First-principles data

| crystal | system | theory | remark | d_min(H_ads···Ti_surf), nonbonded [angstrom] | largest Si-N bond length change, adsorbed minus free molecule [angstrom] |
|---|---|---|---|---|---|
| SiMe3(NMe2) adsorbed on TiN(111), with a full layer of F in the places of the next N | non-dissociative adsorption, θ = 1.08 nm⁻² | r2SCAN+rVV10 | an idealized termination | 3.19 | 0.011 |